Simulation summary

Rh(111) with Ge in a quarter of its top layer; GGA-PBEsol (remark: the added element's arrangement is assumed); Ed − EF (outermost-layer Rh atoms) -1.76 eV